Calculated properties

- self-trapped holes (a peroxide at charge +2) in amorphous Ga-Zn oxide (Ga:Zn = 5:1): DD-PBE0 (remark: a learned potential made the glass; not checked against measurements, and a related check on crystals missed) site-to-site spread (1σ) in the +2/0 transition level for sites at the top of the valence band 0.12 eV, standard deviation over sites at the valence band maximum of the transition level ε(+2/0) relative to the VBM 0.15 eV
- self-trapped holes (a peroxide at charge +2) in amorphous In-Ga-Zn oxide (In:Ga:Zn = 4:2:3): HSE06 (relaxed in HSE06) (remark: a learned potential made the glass; not checked against measurements, and a related check on crystals missed) site-to-site spread (1σ) in the +2/0 transition level for sites at the top of the valence band 0.17 eV, standard deviation over sites at the valence band maximum of the transition level ε(+2/0) relative to the VBM 0.14 eV